## YSc2In3N6 (C2/m), (100) surface, 20.9 Å film
SevenNet-l3i5+D3(BJ) (machine-learned potential) results
specific surface energy: 1.3 J m⁻²

## HfPt2Se6 (C2/m), freestanding sheet, 2 ML
HSE06@PBE results
ionization energy: 5.6 eV

## ordered Cd0.4Zn0.6S (Cm), neutral Va_{Zn} center (site 1 of 3), relative to the pure elements, supercell of 30 atoms
MACE-MPA-0 (machine-learned potential) results
formation energy E_f: 3.5 eV

## WMo2SnTe8 (Pm), freestanding sheet, 2 ML
DFT-LDA results
remark: doubtful
workfunction: 4.8 eV

## AlBN2 (Cm), zinc replacing boron (site 3 of 3), 16.7% Zn-doped
PBE+D3 results
remark: doubtful
total magnetic moment per cell: 0.497 μB
maximum local spin moment: 0.078 μB

## MgZn2S3 (P3m1), neutral S vacancy (next to 4 Zn), 24-atom cell
DFT (PBEsol) results
average outward displacement of the defect's nearest neighbors: -0.196 Å
maximum host-atom displacement: 0.620 Å

## TaWO4 (Cmmm)
DFT (PBE) results
density of states N(E) averaged over approximately EF ± 0.2 eV: 0.440 states/eV per atom

## CuAu-ordered GaAs0.5P0.5
PET-OMAD-S (machine-learned potential) results
ΘD (elastic): 349.2 K

## MnFe(110) slab (Pm-3m), slab thickness = 3.9 Å
DFT (PBEsol) results
remark: doubtful
density of states N(E) averaged over approximately EF ± 0.2 eV: 1.431 states/eV per atom
DOS spin polarization near EF: 38.00 %
maximum local spin moment: 2.934 μB

## PtNiSi2 (P4mm), Ag_{Pt} center, 1 of 8 replaced
DFT (PBEsol) results
density of states N(E) averaged over approximately EF ± 0.4 eV: 0.322 states/eV per atom

## ordered AlTe0.25Se0.375S0.375 (Cm), freestanding sheet, number of layers: 1
vdW-DF-C09 results
remark: doubtful
ionization energy: 5.1 eV

## Li2ZnSi3 (P3m1), (11-20) surface, 4.1 Å film
DFT (PBE) results
remark: doubtful: the gap is so narrow that the bands may be crossed or inverted
theoretical lowest direct bandgap: 0.198 eV

## Cd2MnS3(010) slab (Imm2), slab thickness = 18.1 Å
DFT (PBEsol) results
ionization energy: 5.0 eV

## TaFe2 (P63/mmc), Zn substituting for Fe (site 2 of 2), 12.5% Zn
DFT (PBE) results
density of states N(E) averaged over approximately EF ± 0.4 eV: 1.072 states/eV per atom
DOS spin polarization near EF: 4.22 %
total magnetic moment per cell: 7.925 μB
maximum local spin moment: 1.351 μB

## Nb2WMo2 (Fmm2)
PET-OMat-S (machine-learned potential) results
volume: 17 Å³/atom

## zincblende SiC(110) slab, H-capped slab of thickness 6.2 Å
HSE06@PBE results
theoretical lowest direct bandgap: 3.438 eV
lab value: bulk SiC (cubic, F-43m): smallest direct gap = 6.0 eV (300 K)